Within r2SCAN+SOC, electrons in the conduction band of AgCu₂PS₄ (No. 121) is found to have a highest power factor over relaxation time (with a coefficient of at least 100 microvolt per K, 300 K) of 7.9 ×10¹⁰ W/(m K² s). Within r2SCAN+SOC, hole-type charge carriers in AsMgSbSr₂ (No. 36) is found to have a highest power factor over relaxation time (300 K) of 5.4 ×10¹⁰ W/(m K² s), a highest power factor over relaxation time (600 K) of 14 ×10¹⁰ W/(m K² s) and a highest power factor over relaxation time (900 K) of 24 ×10¹⁰ W/(m K² s).